First-principles data

MgCoCrS4 (space group Imma) was studied in r2SCAN meta-GGA, where its effective mass of electrons along the crystallographic a axis equals 0.71 m0, its electron effective mass along c equals 0.80 m0 and its electron mass parallel to the b-axis equals 0.83 m0.